Computed values

We ran optB88-vdW on BaLaNO (100) (Pca2₁) (11.1 Å thick film) and found that its ionization energy is 1.69 eV.

When ScAsSe (001) (Pnma) (4.5 Å thick film) is calculated with r2SCAN+D3(BJ)-ATM, the ionization energy is 5.59 eV.

When a (112̄0)-oriented slab of Rb₂YScS₄ (~8 Å thick, outermost Rb replaced by K) is calculated with DFT-LDA, the ionization energy is 4.88 eV.

We ran DFT-LDA on a (110)-oriented slab of Cs₂Ga₂As₂O (about 8 Å thick, orientation given in the ordered crystal's axes, with thallium in place of the outermost cesium) and found that its ionization energy is 4.79 eV.

When KRhSe₂ (112̄0) (R3m) (9.6 Å thick film) is calculated with r2SCAN meta-GGA, the ionization energy is 3.65 eV.

When a 2D form of ZrSnS₄ (C2/c) (2-layer) is calculated with rev-vdW-DF2, the ionization energy is 6.86 eV.

We ran r2SCAN+D4 on Ga₃N₂P (110) (Cmc2₁) (10.2 Å thick film) and found that its ionization energy is 5.97 eV.

When VNbO₄ (001) (C2/m) (18.7 Å thick film) is calculated with r2SCAN meta-GGA, the ionization energy is 4.33 eV.